Computed values

gas-phase abstraction pathway from RuOF4 + CH3 to RuOF3 + CH3F
functional: ωB97X-D3(BJ)
reaction entropy ΔS_r (298 K, 1 bar): 40.1 J/(mol K)
ΣZPE(products) − ΣZPE(reactants): 14.4 kJ/mol

bimolecular gas-phase exchange Ti(CH3)Cl3 + SiH2Cl2 → TiCl4 + SiH2ClCH3
functional: ωB97X-D3(BJ)
reaction entropy ΔS_r (298 K, 1 bar): -11.4 J/(mol K)
ΣZPE(products) − ΣZPE(reactants): 4.0 kJ/mol

homogeneous gas reaction ZrCl4 + SiF2 → Zr(SiClF2)Cl3 (bond insertion)
functional: ωB97X-D3(BJ)
remark: the bond is only partly broken in the product
reaction entropy ΔS_r (298 K, 1 bar): -151.4 J/(mol K)
ΣZPE(products) − ΣZPE(reactants): 6.3 kJ/mol

the gas-phase reaction Mo(cyclo[CH2CHCHCHCHCHCH])(CO)2 + Si(NH2)4 → MoH(cyclo[CH2CHCHCHCHCHCH])(NHSi(NH2)3)(CO)2, second reactant: a molecular model of an amino group; surface modeled: silicon nitride
functional: ωB97X-D3(BJ)
reaction entropy ΔS_r (298 K, 1 bar): -179.8 J/(mol K)
ΣZPE(products) − ΣZPE(reactants): -2.2 kJ/mol

gas-phase protolysis WH2Cp2 + CH3OH → WH2(CH3O)Cp + CpH
functional: ωB97X-D3(BJ)
reaction entropy ΔS_r (298 K, 1 bar): 39.6 J/(mol K)
ΣZPE(products) − ΣZPE(reactants): -7.1 kJ/mol

gas-phase abstraction Cu(iPr-amd) + H → Cu(CH3CH(CH3)NC(CH2)NCH(CH3)CH3) + H2, iPr-amd: N,N'-diisopropylacetamidinate
functional: ωB97X-D3(BJ)
reaction entropy ΔS_r (298 K, 1 bar): 10.7 J/(mol K)
ΣZPE(products) − ΣZPE(reactants): -9.9 kJ/mol

gas-phase formation of In(HCOO)Cl2 and HCl from InCl3 and HCOOH by protonolysis
functional: ωB97X-D3(BJ)
reaction entropy ΔS_r (298 K, 1 bar): -24.3 J/(mol K)
ΣZPE(products) − ΣZPE(reactants): -10.6 kJ/mol

the gas-phase protolysis HfCl4 + CH3OH → Hf(CH3O)Cl3 + HCl
functional: ωB97X-D3(BJ)
reaction entropy ΔS_r (298 K, 1 bar): -2.3 J/(mol K)
ΣZPE(products) − ΣZPE(reactants): -10.5 kJ/mol

bimolecular gas-phase exchange IrCl(CO)3 + BH3 → IrH(CO)3 + BH2Cl
functional: ωB97X-D3(BJ)
reaction entropy ΔS_r (298 K, 1 bar): 21.0 J/(mol K)
ΣZPE(products) − ΣZPE(reactants): 1.4 kJ/mol

bimolecular gas-phase exchange Al(C2H5)3 + Si2H6 → AlH(C2H5)2 + CH3CH2SiH2SiH3
functional: ωB97X-D3(BJ)
reaction entropy ΔS_r (298 K, 1 bar): 24.8 J/(mol K)
ΣZPE(products) − ΣZPE(reactants): 1.2 kJ/mol

the gas-phase protolysis Ru(C2H5)Cp(CO)2 + CH3OH → Ru(CH3O)Cp(CO)2 + C2H6
functional: ωB97X-D3(BJ)
reaction entropy ΔS_r (298 K, 1 bar): -15.3 J/(mol K)
ΣZPE(products) − ΣZPE(reactants): -2.7 kJ/mol

the gas-phase protolysis Ni(CH2CHCH2)Cp + HCOOH → Ni(CH2CHCH2)(HCOO) + CpH
functional: ωB97X-D3(BJ)
reaction entropy ΔS_r (298 K, 1 bar): 3.1 J/(mol K)
ΣZPE(products) − ΣZPE(reactants): -2.1 kJ/mol

gas-phase protolysis Cu(dmap)2 + HCl → Cu(dmap)Cl + Hdmap, Hdmap: 1-dimethylamino-2-propanol, dmap: 1-dimethylamino-2-propoxide
functional: ωB97X-D3(BJ)
reaction entropy ΔS_r (298 K, 1 bar): 71.2 J/(mol K)
ΣZPE(products) − ΣZPE(reactants): 11.2 kJ/mol

gas-phase reaction HfCp2Cl2 + cyclo[NHSiH2NHSiH2] → Hf(cyclo[NSiH2NHSiH2])CpCl2 + CpH, second reactant: a molecular model of a silazane ring of two Si; surface modeled: silicon nitride
functional: ωB97X-D3(BJ)
remark: a structure keeps a stray imaginary mode
reaction entropy ΔS_r (298 K, 1 bar): 26.7 J/(mol K)
ΣZPE(products) − ΣZPE(reactants): -5.7 kJ/mol

gas-phase formation of Ni(NH2NH)Cl and HCl from NiCl2 and N2H4 by protonolysis
functional: ωB97X-D3(BJ)
remark: a ground state's spin is unsure
reaction entropy ΔS_r (298 K, 1 bar): 9.2 J/(mol K)
ΣZPE(products) − ΣZPE(reactants): -15.1 kJ/mol

gas-phase formation of MoClF4 and HF from MoF5 and HCl by protonolysis
functional: ωB97X-D3(BJ)
reaction entropy ΔS_r (298 K, 1 bar): -8.8 J/(mol K)
ΣZPE(products) − ΣZPE(reactants): 5.5 kJ/mol

homogeneous gas reaction in which Co(CO)2(NO) oxidatively adds SiH2Cl2 to afford CoH(SiHCl2)(CO)2(NO)
functional: ωB97X-D3(BJ)
remark: spin-contaminated; the bond is only partly broken in the product
reaction entropy ΔS_r (298 K, 1 bar): -177.9 J/(mol K)
ΣZPE(products) − ΣZPE(reactants): 6.3 kJ/mol

gas-phase exchange reaction of (TMEDA)NiCl2 with AlH(CH3)2 yielding (TMEDA)NiHCl and Al(CH3)2Cl, tmeda: tetramethylethylenediamine
functional: ωB97X-D3(BJ)
remark: a ground state's spin is unsure
reaction entropy ΔS_r (298 K, 1 bar): 9.3 J/(mol K)
ΣZPE(products) − ΣZPE(reactants): 0.5 kJ/mol

gas-phase reaction H2O + Si(OCH3)(OSiH3)3 → Si(OH)(OSiH3)3 + CH3OH, second reactant: a molecular model of a methoxy group; surface modeled: silica
functional: ωB97X-D3(BJ)
reaction entropy ΔS_r (298 K, 1 bar): 16.0 J/(mol K)
ΣZPE(products) − ΣZPE(reactants): 3.8 kJ/mol

the gas-phase silylation ZrCl4 + SiH2Cl2 → Zr(SiHCl2)Cl3 + HCl
functional: ωB97X-D3(BJ)
reaction entropy ΔS_r (298 K, 1 bar): 1.5 J/(mol K)
ΣZPE(products) − ΣZPE(reactants): -6.9 kJ/mol

the gas-phase silylation BBr3 + Si2H6 → BBr2SiH3 + SiH3Br
functional: ωB97X-D3(BJ)
reaction entropy ΔS_r (298 K, 1 bar): 30.5 J/(mol K)
ΣZPE(products) − ΣZPE(reactants): 2.3 kJ/mol

oxygen atom transfer between CrO2Cl2 and CO to give CrOCl2 and CO2 in the gas phase
functional: ωB97X-D3(BJ)
reaction entropy ΔS_r (298 K, 1 bar): 18.1 J/(mol K)
ΣZPE(products) − ΣZPE(reactants): 4.8 kJ/mol

gas-phase oxidative addition Rh(C2H4)Cp + HI → RhH(C2H4)CpI
functional: ωB97X-D3(BJ)
reaction entropy ΔS_r (298 K, 1 bar): -147.9 J/(mol K)
ΣZPE(products) − ΣZPE(reactants): 15.4 kJ/mol

bimolecular gas-phase exchange MoO2I2 + Si2H6 → MoH(O)2I + SiH3SiH2I
functional: ωB97X-D3(BJ)
reaction entropy ΔS_r (298 K, 1 bar): 25.9 J/(mol K)
ΣZPE(products) − ΣZPE(reactants): -0.2 kJ/mol